Computed values

PBEsol gives La2ScAlO6 (P4/mcc) a hole eff. mass (directional harmonic avg.) of 0.930 mₑ and an energy relative to the ordered I4/m structure of 21.47 meV atom⁻¹.

r2SCAN gives GeHf2O6 (C222) (remark: doubtful) a hole eff. mass (directional harmonic avg.) of 2.803 mₑ.

WC gives cubic perovskite SrZrO3 (remark: doubtful) a hole eff. mass (directional harmonic avg.) of 1.211 mₑ.

r2SCAN gives Sn2ZrTiO6 (Pmm2) (on the lattice of Pb2ZrTiO6) (remark: doubtful) a hole eff. mass (directional harmonic avg.) of 0.534 mₑ.

PBE predicts that Mg7Se2Te5 (R3m) has a hole eff. mass (directional harmonic avg.) of 0.547 mₑ.

BLYP predicts that NaNbO3 (Pm-3m) (remark: doubtful) has a hole eff. mass (directional harmonic avg.) of 1.652 mₑ.

PBE predicts that GeSi5N8 (Pm) (-3% uniaxial strain along [010]) (remark: doubtful) has a hole eff. mass (directional harmonic avg.) of 3.944 mₑ and a ΔE vs. the undeformed cell of 15.19 meV atom⁻¹.

LDA+U predicts that AuSO3 (P21/m) (remark: doubtful: the gap is so narrow that the bands may be inverted) has a hole eff. mass (directional harmonic avg.) of 1.646 mₑ.